Computed values

[HSE06 hybrid DFT] A-type La₂O₃, pair made of hafnium replacing lanthanum and hafnium replacing lanthanum (Hf_La–Hf_La), charge -1, spin 1/2, about C1 symmetry, nucleus: La with 7 O at 2.29 to 2.66 Å, 6.62 Å from the atom with the most spin (remark: this charge is never the stable one; the cell is far too small for this state; the isotropic part lacks core polarization): principal ¹³⁹La hyperfine coupling of smallest magnitude = 21.7 MHz, intermediate-magnitude principal value of the ¹³⁹La hyperfine tensor = 22.7 MHz, principal ¹³⁹La hyperfine coupling of largest magnitude = 23.3 MHz